Simulation summary

[r²SCAN] monoclinic C4H7BrINTe2 [Cc, monoclinic], at 9 GPa: electron effective mass m* = 1.33 m_0
[GLLB-SC] beta-CuCNS [R3m, rhombohedral], -0.8% uniaxial strain along [11-20] (remark: doubtful): electron effective mass m* = 1.68 m_0
[PBEsol+D3] tetragonal SrAg2S2 [I4/mmm, tetragonal]: electron effective mass m* = 0.15 m_0
[SCAN] orthorhombic PbB2O4 [Cccm, orthorhombic]: electron effective mass m* = 1.02 m_0
[HSE06] tetragonal SrHfO3 [I4/mcm, tetragonal], +0.75% uniaxial strain along [110]: electron effective mass m* = 0.58 m_0
[LDA] monoclinic Rb2TiBr4I2 [C2/m, monoclinic] (remark: doubtful): electron effective mass m* = 1.19 m_0
[PBEsol] triclinic ordered CuIn0.5Al0.5SSe [P1, triclinic], at 6 GPa: electron effective mass m* = 0.13 m_0
[r²SCAN+D3(BJ)] trigonal ordered In0.375Ga0.625Se0.625S0.375 [P3m1, trigonal], at 1 GPa: electron effective mass m* = 0.16 m_0
[SCAN] trigonal HgGeTeO6 [P312, trigonal]: electron effective mass m* = 0.21 m_0
[PBEsol] Ruddlesden–Popper K3Cd2F7: electron effective mass m* = 0.53 m_0
[r²SCAN+D3(BJ)] triclinic C18H18Br2N2O2 [P-1, triclinic] (remark: doubtful): electron effective mass m* = 2.55 m_0
[LDA] cubic ordered Si0.5Sn0.5 [F-43m, cubic] (remark: doubtful): electron effective mass m* = 0.13 m_0
[GAM] monoclinic C6H6INO [P2_1, monoclinic], at 1.5 GPa (remark: doubtful: the cell may not be fully relaxed): electron effective mass m* = 4.91 m_0
[PBEsol] orthorhombic Pb3STe2 [Immm, orthorhombic], +1.5% biaxial strain in the (010) plane (remark: doubtful): electron effective mass m* = 0.13 m_0
[r²SCAN] monoclinic TaNbO5 [Pm, monoclinic] (remark: doubtful): electron effective mass m* = 0.59 m_0
[TASK] rhombohedral InBiSe2 [R3m, rhombohedral], +1% uniaxial strain along [1-100]: electron effective mass m* = 0.27 m_0
[rSCAN] orthorhombic AgCNS [Pnnm, orthorhombic]: electron effective mass m* = 0.81 m_0
[SCAN] tetragonal Rb2GeH5F [I4mm, tetragonal]: electron effective mass m* = 0.53 m_0
[HSE06] CdCr2SnO6 [R3]: electron effective mass m* = 0.42 m_0
[PBEsol] RbIn2GaI4 [P2/m] (remark: doubtful): electron effective mass m* = 0.29 m_0
[PBEsol] monoclinic Mg4WTe3O16 [C2, monoclinic]: electron effective mass m* = 0.48 m_0
[rVV10] orthorhombic C2H4S2 [Pna2_1, orthorhombic], +1.5% shear strain between [010] and [100] (remark: doubtful: the cell may not be fully relaxed): electron effective mass m* = 2.27 m_0
[PBEsol] In3GaAl6As6Sb4 [C2], +2% uniaxial strain along [100], other dimensions held: electron effective mass m* = 0.05 m_0
[r²SCAN+D3(BJ)] orthorhombic La3TiO4Cl5 [Pnma, orthorhombic]: electron effective mass m* = 2.35 m_0